rhombohedral Ag3 Au3 In4 Pd3 Sn2 (space group #146) by r2SCAN meta-GGA (remark: doubtful: the cell and its end members may not have kept one structure) -> energy relative to the composition-weighted average of PdAuAgSn$_2$ and PdAuAgIn$_2$ in their P3m1 forms -19.03 meV atom⁻¹